First-principles data

We ran r²SCAN on Ba2C2Cl [C2/c] and found that its volume is 26.5 Å³ per atom.
When Nb2ZrSeTe5 [P3m1, #156] is calculated with rev-vdW-DF2, the volume is 26.7 Å³ per atom.